Simulation summary

Within DFT-r2SCAN, LaSiP [Cmcm] is found to have an interband contribution to ε$_2$ at 3 eV of 12 and an interband contribution to ε$_2$ at 5 eV of 9.8. Within DFT-r2SCAN, Sr2BiCuO6 [C2/m] is found to have a VB1–VB2 splitting of 0.56 eV. GaPd$_5$Sc$_6$ [Cmmm, No. 65] was studied in DFT-r2SCAN, where its wavelength of the dip in reflectivity equals 460 nm and its dip reflectance equals 25 %. Within DFT-r2SCAN, CaCu$_3$O$_{12}$Pt$_4$ [Im$\bar{3}$, No. 204] is found to have an electron occupation of the 3d subshell per copper atom of 9.2, a centre of gravity of the occupied Cu 3d states with respect to the top of the valence band of -2.50 eV, an electron occupation of the 5d subshell per platinum atom of 7.6, a centre of gravity of the occupied Pt 5d states with respect to the top of the valence band of -4.24 eV, an electron occupation of the 2p subshell per oxygen atom of 5.0 and a centre of gravity of the occupied O 2p states with respect to the top of the valence band of -4.24 eV.